CaNb6Sn6 [P6/mmm] / r²SCAN / density of states N(E) averaged over approximately EF ± 0.4 eV: 0.465 states/eV per atom
Hf3ZrSe5Te3 [P1], Nb substituting for Hf (next to 4 Se and 2 Te), 1 in 6 / r2SCAN+D3(BJ) (remark: doubtful) / net magnetic moment of the simulation cell (spin only): 0.917 μ_B / maximum site-projected spin moment: 0.681 μ_B
PdNi2B [Cmcm], (001) face, 10.0 Å thick layer / optB88-vdW / density of states N(E) averaged over approximately EF ± 0.2 eV: 0.630 states/eV per atom
Ti4Ru5Ge [P4/mmm], (101) surface, 11.9 Å film / GGA-PBEsol / density of states N(E) averaged over approximately EF ± 0.2 eV: 0.486 states/eV per atom